reaction NiCp(NO)* → Ni(Cp)* + NO* on Si-terminated NiSi2(111) precovered with 2.6 N(CH3)2 per nm², A = 1.15 nm² | RPBE//rev-vdW-DF2 (remark: it binds differently on the clean surface) | transition-state energy relative to that on the clean surface, both referenced to the gas phase 0.84 eV
InGaZnO$_{4}$ in the amorphous phase, Zn atom (bonded to 4 O; 3.56 Å from the defect) at interstitial H (charge -1; as H on metal; nearest metals Ga at 1.7 Å, Zn at 1.7 Å, Zn at 2.7 Å, Ga at 3.3 Å and Ga at 3.3 Å) | HSE06 on r²SCAN geometries (remark: such values missed their lab check; a learned potential made the glass; usually not the lowest form at this charge; includes a lasting rearrangement of the glass) | zinc-67 quadrupolar coupling C_Q -24.9 MHz
additional silver atom in an amorphous Si-rich SiN:H matrix with 13 atomic percent hydrogen, q = +1, mean over supercells | DFT-r2SCAN (remark: not checked against measurements; the glass is a bond-switching model; a lower path may be missing) | barrier to diffuse 10 Å from its lowest-energy site 1.94 eV
ordered Hf$_{0.5}$Zr$_{0.5}$O$_{2}$ in P$\bar{1}$, triclinic, Ti$_\text{i}$, ordered alloy | DFT-HSE06 (remark: a lower state may be missing; less sure for a partly filled d or f shell; a charge may not be stable; the host's gap may be too narrow; this method missed its lab check) | acceptor ionization energy (0/1-) 4.87 eV | (0/1-) defect level below the bottom of the conduction band 0.57 eV
Co(0001) with 1.2 F per nm² on its terrace, etch step *Co + *F → CoF(g) (the Co is an adatom, and takes F from the terrace), 0.84 nm² cell | RPBE//r²SCAN+rVV10 (remark: not checked against measurements) | ΔE$_{r}$ for forming the adsorbed products, before they desorb -0.15 eV
hexagonal GaN (gallium nitride) in P6$_{3}$mc, hexagonal, interstitial Cu at the threading screw (c-type) dislocation, b = [0001], line direction [0001], lowest-energy core found, one defect every 10.4 Å along the line | DFT-r2SCAN | nearest-neighbor distance of Cu at the dislocation core, charge state +1 1.80 Å | Löwdin atomic charge of Cu at the dislocation core (defect charge state +1) 1.00 e | core-centre distance of the minimum-energy site, charge +1 1.0 Å | excess Voronoi cell volume in the defect-free core at its preferred segregation site (charge state +1) 0.1 %
amorphous oxide with a metal composition of In:Ga:Zn = 3:1:1, O atom (bonded to 3 In and 1 Zn at 1.95 to 2.28 Å), sample 6, generated by quenching, no defect introduced | DFT-r2SCAN (remark: such values missed their lab check; a learned potential made the glass) | oxygen-17 quadrupolar coupling C_Q 2.33 MHz | quadrupole asymmetry parameter η 0.22
W in Im-3m, ordered alloy with Zr on 1 of 16 W sites, neutral W15Zr cell of symmetry Pm-3m, in tension along [100], other stresses relaxed | DFT-PBEsol (remark: not checked against measurements; earlier instabilities weren't tested) | ideal tensile strength σ$_{ideal}$ at the first Cauchy stress maximum 28.9 GPa | engineering strain corresponding to the ideal tensile strength 15 % | solute-induced relative change in the host's ideal strength in tension -3.0 %
platinum cobaltate delafossite | LAK (remark: not checked against measurements) | S$_{F}$, summed over both spins 13.6 Å⁻² | average Fermi velocity 11.0 ×10⁵ m/s | Fermi-level DOS per atom 0.0785 states/(eV atom)
(0001)-oriented α-Al$_{2}$O$_{3}$ with a hydroxylated surface (15.3 bridging OH sites/nm²), band of the Al-O stretch of OH bonded to two Al and Hf (mixed with the C-C stretch of CH3 bonded to C; one mode per cell) at the reacting site after the step O-H* + Hf(MeCp)2Me(OMe) → O-Hf(MeCp)2(OMe)* + CH4, simulation cell of 1.4 nm² | r²SCAN+rVV10 (remark: such values missed their lab check in r2SCAN+rVV10; the product may have lower forms) | harmonic normal-mode frequency 640 cm-1
lanthanum-doped β-Ga$_{2}$O$_{3}$ (C2/m) at a doping level of 6.3×10²⁰ cm⁻³ (1.67% of the gallium sites), ordered array of neutral impurities, 6 nearest-neighbor O, pure host's r2SCAN lattice, spin-orbit coupling neglected | DFT-r2SCAN (remark: not checked against measurements) | conduction band velocity renormalization v/v$_{undoped}$ at the nominal Fermi level for one electron per dopant (corrected for Brillouin-zone folding) 0.99 | spectral weight of the unfolded conduction band at the hypothetical E$_{F}$ for n = N$_{dopant}$ 96 % | fraction of conduction-band weight on lanthanum at the level one electron per dopant would fill to 0.2 % | wavefunction weight of the undoped conduction band on the replaced atom, at the nominal Fermi level for one electron per impurity atom 0.9 %
the reactant complex of the gas-phase protolysis Mo(OH)2Cl3 + H2O → Mo(OH)3Cl2 + HCl, doublet | PBE0-D3(BJ)//ωB97X-D3(BJ) (remark: not checked against measurements) | enthalpy relative to the separated reactants at 298 K -56.5 kJ/mol
isolated Os⁰–Ir⁰ atom pair, lowest state found, E(AB) − E(A) − E(B) | scalar-relativistic ωB97M-V (remark: not checked against measurements; lacks spin-orbit coupling, which matters here) | interaction energy at a separation of 1.8 Å 1.012 eV | interaction energy at a separation of 2 Å -1.840 eV
ZnTe (zinc telluride), In$_\text{Zn}$, net charge +1 per defect, number density 1 x 10^20/cm^3, scattering by free charge carriers excluded | PBEsol (partly with r²SCAN force constants) + T-matrix and Boltzmann transport (remark: the same calculation in r2SCAN missed its lab check on dopants that give free carriers; the defect's scattering is probably a little low; the change in the bonds probably reaches beyond the atoms calculated) | ⟨τ$_{ph}$-def⁻¹⟩ at 0.5 THz 0.034 ns⁻¹ | ⟨τ$_{ph}$-def⁻¹⟩ at 1 THz 1.4 ns⁻¹ | ⟨τ$_{ph}$-def⁻¹⟩ at 1.5 THz 26 ns⁻¹ | ⟨τ$_{ph}$-def⁻¹⟩ at 2 THz 12 ns⁻¹
ceria (CeO2) in Fm-3m, Mn on Ce's site, in the growth that favours it most, with chemical potentials relative to the elements of -4 eV for Mn and -8.97 eV for Ce | r²SCAN with HSE06 band edges (remark: not checked against measurements) | E$_{form}$ at the VBM (q = +3) -0.35 eV | E$_{form}$ at the VBM (q = +2) 0.40 eV | E$_{form}$ at the VBM (q = +1) 1.37 eV | E$_{form}$ at the VBM (q = 0) 3.03 eV | E$_{form}$ at the VBM (q = -1) 4.42 eV | formation energy for E$_{F}$ in the middle of the band gap 2.61 eV
gas-phase ligand-transfer reaction leading from WCl$_{6}$ + Al(N(CH$_{3}$)$_{2}$)3 to W(N(CH$_{3}$)$_{2}$)Cl$_{5}$ + Al(N(CH$_{3}$)$_{2}$)2Cl | ωB97M-V//ωB97X-D3(BJ) (ωB97X-V for some structures) | transmission coefficient κ (Eckart tunneling, highest TS, 100 °C) 1 | transmission coefficient κ (Eckart tunneling, highest TS, 200 °C) 1 | transmission coefficient κ (Eckart tunneling, highest TS, 300 °C) 1 | transmission coefficient κ (Eckart tunneling, highest TS, 400 °C) 1
4H-SiC in P63mc, Mg on Si's site next to S on C's site, 4H polytype, charge +1, C3v symmetry, atom: the defect's Mg, with 4 C and 1 S as neighbours | DFT-r2SCAN (remark: a nearby empty level may soften the modes too much) | on-site force constant along the stiffest axis (all other atoms fixed) 16.9 eV/Å² | middle eigenvalue of the on-site force-constant matrix with all other atoms held fixed 13.6 eV/Å² | minimum principal value of the onsite force-constant tensor Φ$_{ii}$ (all other atoms clamped) 10.0 eV/Å²
In-Zn-O in the amorphous phase (In:Zn at. ratio 5:1), In atom (bonded to 5 O at 2.07 to 2.20 Å), sample 6, generated by quenching, no defect introduced | DFT-r2SCAN (remark: such values missed their lab check, which had only other elements; a learned potential made the glass) | ¹¹⁵In NQCC (C_Q) -141 MHz | quadrupole asymmetry parameter η 0.71
fluorite calcium fluoride, diffusion of calcium-site titanium via calcium vacancies, path: the lowest for long-range travel, charge 0 | DFT-r2SCAN (remark: not checked against measurements) | E$_{mig}$ 1.74 eV
SiO$_{2}$ on the polar planes of GaN, Ga atom (bonded to 1 F at 1.78 Å and 3 N at 1.93 to 1.95 Å; bonded to the added F; 0.8 Å into the GaN from the interface at the Ga face (0001) of GaN) at a Ga dangling bond (backed by three N) with added F (charge 0; at the interface at the Ga face (0001) of GaN) in a stack | DFT-HSE06 (remark: one small model of the interface) | ground-state IAO charge of Ga 1.00 e
cubic TiN (titanium nitride) in Fm$\bar{3}$m, cubic, free-standing 1.26 nm diameter [111] nanowire, 96 atoms per unit cell, composition Ti$_{48}$N$_{48}$, T = 300 K, transport along the wire axis | RPBE on rescaled r²SCAN geometries (remark: not checked against measurements) | ballistic Landauer conductance 5.41 G₀ | conductance per unit cross-section in the ballistic limit 0.331 ×10¹⁵ S/m² | specific ballistic conductance (G/A) divided by its bulk value 0.256 | electrical conductivity normalized to the bulk value for the same constant relaxation time 0.0769 | ratio of majority-spin to total ballistic conductance 55 %
one copper adatom on a 1×1 commensurate silver overlayer two atomic layers thick on Pt(111) | transition-state theory on r²SCAN+rVV10 with PBEsol's prefactor (remark: not checked against measurements; the slab's magnetism may be an artefact; the added element's arrangement is assumed; only a scale, as the barrier is under 3 kT) | surface-diffusion hop rate per path, lowest-barrier direction, 25 °C 2.3e+11 s⁻¹ | surface-diffusion hop rate per path, lowest-barrier direction, 100 °C 3.5e+11 s⁻¹ | surface-diffusion hop rate per path, lowest-barrier direction, 250 °C 5.8e+11 s⁻¹ | surface-diffusion hop rate per path, lowest-barrier direction, 400 °C 7.6e+11 s⁻¹
bcc Fe in Im-3m, Y on Fe's site | DFT-PBEsol | local magnetic moment on the solute atom -0.1 Bohr magnetons | change in total magnetic moment due to the defect -3.4 Bohr magnetons
Ge (germanium), Sr$_\text{Ge}$ | G₀W₀@r²SCAN + r²SCAN relaxation energies (remark: an unsure finite-size correction; not converged with the cell's size; spin-orbit coupling matters here, and is left out; a charge may not be stable; not checked against measurements) | acceptor ionization energy (0/1-) 0.33 eV | (1-/2-) defect level above the top of the valence band 0.43 eV
tetragonal ZrSiO$_{4}$ (zirconium silicate) in I4$_{1}$/amd, tetragonal, v$_\text{Zr}$, N↑ − N↓ equivalent to 0 μB at q = 0 and 1 μB at q = -1, higher-lying local minimum at q = -1 | HISS (remark: a lower electronic state was found; one charge is never the lowest (negative U); such values missed their lab check) | E(q = 0, R$_{eq}$ of q = -1) − E(q = 0, R$_{eq}$ of q = 0) 2.74 eV | E(q = -1, R$_{eq}$ of q = 0) − E(q = -1, R$_{eq}$ of q = -1) 4.18 eV
hexagonal Ru (ruthenium) in P6$_{3}$/mmc, hexagonal, adsorbed atomic S on the (0001) surface, unreconstructed, stepped (01$\bar{1}$9) surface, average terrace width 10.5 Å, A and B steps alternating, at the close-packed B step (triangular microfacet), S adsorbed at the step at one per 8.1 Å of step, bonded to 1 step-foot Ru, 2 terrace Ru and 2 upper-edge Ru | RPBE on rescaled PBEsol geometries (remark: not checked against measurements) | relative energy ΔE with respect to the most favorable terrace site 0.19 eV
the reaction Ni(C2H4)Cl* → NiCl* + C2H4* on Al-terminated Ni2Al3(10-11) | rev-vdW-DF2 (remark: this method missed its lab check; a bond is so stretched that an adsorbate may be little more than its pieces; the barrier may be too low, as DFT didn't follow the whole path) | activation energy from the adsorbed reactant 0.69 eV
elementary step SiH$_{2}$Cl$_{2}$* → SiH$_{2}$Cl* + Cl* on the Co/Si-terminated CoSi(100) surface precovered by 0.6 iPr-dad nm⁻², 1.56 nm² cell, iPr-dad: 1,4-diisopropyl-1,4-diazabutadiene | RPBE//rev-vdW-DF2 (remark: an adsorbed state may be short-lived; the barrier may be far too high, as the path may not begin at the reactant's lowest pose) | activation energy from the adsorbed reactant 0.68 eV
In-Zn-O in the amorphous phase (In:Zn at. ratio 1:2), O atom (bonded to 2 In and 2 Zn; 2.87 Å from the defect) at an O vacancy with two H 4.1 and 4.2 Å away (charge 0; as two H on metals; the missing O was bonded to 4 In; the metals nearest to the vacant site are In at 2.3 Å, In at 2.6 Å, In at 2.6 Å, In at 2.8 Å and Zn at 3.0 Å) | DFT-r2SCAN (remark: not checked against measurements; a learned potential made the glass; with the core hole its sign may differ) | ΔE$_{B}$(O 1s, initial state) with respect to the pristine-film O average 0.43 eV | initial-state oxygen 1s core-electron binding energy minus that of the same atom without the defect 0.00 eV
MgZn3Se4 in P-43m, Ta on Zn's site, an ordered alloy, in the growth that favours it most, with chemical potentials relative to the elements of -0.07 eV for Ta and -0.24 eV for Zn | r²SCAN with HSE06 band edges (remark: not checked against measurements) | E$_{form}$ at the VBM (q = +2) -0.44 eV | E$_{form}$ at the VBM (q = +1) 0.68 eV | formation energy for E$_{F}$ in the middle of the band gap 2.00 eV
additional H atom in a-W$_{4}$N, one structural model, bottleneck (highest saddle) of the easiest percolating pathway, distances to W: 1.76, 1.77, 1.79 Å, zero-point energy neglected | RPBE on rescaled r²SCAN geometries (remark: not checked against measurements; for H in metallic glasses such barriers are mostly above the measured ones; a learned potential made the glass) | per-atom permeation barrier relative to gaseous H$_{2}$ 0.93 eV | energy barrier to diffusion E$_{diff}$ 0.99 eV
In-Zn-O in the amorphous phase (In:Zn at. ratio 2:1), Zn atom (bonded to 4 O; 2.79 Å from the defect) at interstitial H (charge -1; as H on metal; nearest metals In at 1.9 Å, In at 2.0 Å, Zn at 2.5 Å, Zn at 2.8 Å and In at 3.0 Å) | DFT-r2SCAN (remark: not checked against measurements; a learned potential made the glass; usually not the lowest form at this charge; without the cell's charged background, about 0.2 eV higher per unit of positive charge; with the core hole its sign may differ) | ΔE$_{B}$(Zn 1s, initial state) with respect to the pristine-film Zn average 0.21 eV | initial-state zinc 1s core-electron binding energy minus that of the same atom without the defect 0.23 eV